First-principles data

Q: What does DFT-PBEsol give for an ordered alloy with Co on 1 of 8 Ti sites in TiN in Fm-3m (neutral Ti7CoN8 cell of symmetry Fm-3m, in tension along [100], other stresses relaxed)?
A: The true tensile stress (at 12.5% tensile strain) is 30.7 GPa, the true tensile stress (at 13.1% tensile strain) is 30.5 GPa, the true tensile stress (at 13.8% tensile strain) is 26.0 GPa and the true tensile stress (at 15% tensile strain) is 27.1 GPa.

Task: estimate the RPBE result for an ordered alloy with Ga on 1 of 16 Cu sites in Cu in Fm-3m (neutral Cu15Ga cell of symmetry Im-3m, in tension along [110], other stresses relaxed).
Answer: true tensile stress (at 1% tensile strain) 1.14 GPa, true tensile stress (at 2.5% tensile strain) 2.46 GPa, true tensile stress (at 5% tensile strain) 3.75 GPa, true tensile stress (at 6.2% tensile strain) 4.08 GPa, true tensile stress (at 7.5% tensile strain) 4.20 GPa and true tensile stress (at 8.8% tensile strain) 4.08 GPa